- elpasolite Cs2NaLaCl6 (Fm-3m): r²SCAN, of the electrons alone optical birefringence 0.000, refractive index (RI) 1.630
- yttrium borate (#167): hybrid DFT (HSE06) calculated Eg^dir 7.05 eV
- YScCo4Ge2Si2 (P4/mmm): DFT (r2SCAN) net spin moment 0.00 Bohr magnetons per atom
- Th₃ScPb₃Bi (#221): DFT (r2SCAN) net spin moment 0.00 Bohr magnetons per atom
- Li₂HgSiTe₄ (#82): hybrid DFT (HSE06) calculated band gap 2.40 eV
- Ba₂Mg₃Cd (#166): r²SCAN+rVV10 volumetric mass density 3.93 g cm⁻³, decomposition energy ΔEd (compound minus competing phases) 31 meV per atom, atomization energy per atom 2.02 eV/atom, DOS at the Fermi level 1.19 per eV per atom
- BaMg₂Si₂ (#139): DFT (r2SCAN) volumetric mass density 3.38 g cm⁻³, decomposition energy ΔEd (compound minus competing phases) -10 meV per atom, atomization energy per atom 3.36 eV/atom, DOS at the Fermi level 0.15 per eV per atom
- Zn₂B₂O₅ (#8): hybrid DFT (HSE06) calculated band gap 5.19 eV